NaAgF2 (space group R-3m, No. 166) was studied in r2SCAN+rVV10, where its magnetization M equals 0.00 μB/atom. The (010) surface plane of GeIrO4 (space group Cmmm, No. 65) was studied in r2SCAN, where its r2SCAN molecular adsorption energy of H2 equals -0.09 eV. Ni2Se3 (space group Pbcn, No. 60) was studied in r2SCAN+rVV10, where its volume equals 16.7 Å3/atom. BiAl3Te6 (space group C2/m, No. 12) was studied in r2SCAN+rVV10, where its shear modulus of elasticity equals 15 GPa and its Young modulus equals 38 GPa. Within r2SCAN, the (110) surface plane of Zr6Pd16Ga7 (space group Fm-3m, No. 225) is found to have a surface energy of 1.55 J m-2. Th2Tc3CoSi4 (space group Ccce, No. 68) was studied in r2SCAN, where its formation enthalpy equals -0.71 eV per atom. Within r2SCAN+rVV10, Li6Cd2ZnSi3Se12 (space group Pmn21, No. 31) is found to have a volume of 23.2 Å3/atom. CrSb2O6 (space group P-3, No. 147) was studied in r2SCAN+U, where its Wulff-averaged surface energy equals 0.84 J m-2, its fraction of the Wulff shape covered by the predominant {hkl} family equals 46 % and its crystal elongation from the Wulff construction equals 1. TiWN2 (space group P63/mmc) was studied in r2SCAN, where its crystal density equals 11.02 g/cm^3, its energy above the convex hull of competing phases equals 243 meV/atom, its cohesive energy Ec equals 6.52 eV per atom and its DOS at the Fermi level equals 0.51 per eV per atom. CsTa3Mo6Si18N36 (space group P-6m2, No. 187) was studied in r2SCAN, where its formation enthalpy equals -1.15 eV per atom. Within RPA, on RPBE's structures, the (001) surface plane of Zr7C3Se6 (space group C2/m, No. 12) (sites: 2) is found to have a CO adsorption energy E_ads calculated within the random-phase approximation (RPA) of -1.05 eV. Within PBEsol, InGa5Sb29 (space group P3m1, No. 156) is found to have a crystal density of 6.45 g/cm^3, an energy above the convex hull of competing phases of 27 meV/atom and a DOS at the Fermi level of 0.25 per eV per atom. The (0001) surface plane of Zr2CCl (space group R-3m, No. 166) was studied in r2SCAN+rVV10, where its electron work function equals 4.18 eV. Sn6Nb5S16 (space group Cm, No. 8) was studied in r2SCAN+rVV10, where its volume equals 21.0 Å3/atom. Mg4ThN4 (space group I4/m) was studied in r2SCAN, where its shear modulus of elasticity equals 57 GPa and its Young modulus equals 151 GPa. Within r2SCAN, Cu2WMoO8 (space group P1, No. 1) is found to have a crystal density of 6.65 g/cm^3, an energy above the convex hull of competing phases of 2 meV/atom and a cohesive energy Ec of 5.40 eV per atom.